DFT results

Within BEEF-vdW, SrB$_2$S$_4$ (space group #66) is found to have a v$_t$ (polycrystal) of 3.015 km s⁻¹ and a Debye temperature Θ$_D$ from the average sound velocity of 366.8 K.

Within r2SCAN, WNbPt2 (space group Cmmm) (on the lattice of WMoPt2) is found to have a v$_t$ (polycrystal) of 2.893 km s⁻¹ and a Debye temperature Θ$_D$ from the average sound velocity of 387.6 K.